Compound  Space group  Case  Method  Result
Ru5Os3PdPt  Pm  -  HSE06+D3  net magnetization 0.06 μB per atom
Nb2TiS6  P-3m1  (0001) slab  vdW-DF3-opt2  surface energy σ 0.23 J/m²
KSc2PaS4  R-3m  (01-18) surface  r2SCAN  surface energy σ 0.58 J/m²
Cs9Rb10InN60  P1  -  r2SCAN+rVV10  self-trapped hole (STH) binding energy 1.19 eV; depth of the hole polaron level 2.56 eV
LiBaAl3N4  P-1  -  HSE06  calculated bandgap 3.68 eV
IrAl8In7O24  P-3m1  -  r2SCANh  net magnetization 0.00 μB per atom
ScPS  Pnma  -  r2SCAN  V/N 16.8 Å^3/atom
Cs4KVWO4F8  Pmm2  (121) surface  r2SCAN  surface energy σ 0.24 J/m²
melilite-type MgBa2Ge2O7  -  -  HSE06  V/N 16.3 Å^3/atom
Sr3Sn2O7  Cmcm  -  HSE06  heat of formation -2.37 eV per atom
ordered ScSe0.2S0.8  R-3m  -  r2SCAN+rVV10  net magnetization 0.00 μB per atom
WNbMgO6  P21212  -  r2SCAN+U  heat of formation -2.73 eV per atom
SnTiAg4S6  P3  -  HSE06  calculated bandgap 0.85 eV
Hf2SrN3  P-3m1  -  PBEsol  modulus of rigidity 142 GPa; Young's modulus 343 GPa
Ir3Co2  R-3m  -  r2SCAN  maximum local magnetic moment 2.08 μ_B; magnetic polarization J 0.00 T; absolute value of the spin polarization at E_F 0.00 %; magnetic energy difference ΔE = E_other − E_FM (lowest-energy other order) -68 meV per magnetic atom
Th2LaKTe4  R-3m  -  PBEsol  modulus of rigidity 16 GPa; Young's modulus 42 GPa